{"compound": "Mg2Zn3O5", "space_group": "Imm2", "method": "GGA-PBEsol", "average volume per atom [Å³ per atom]": 11.8}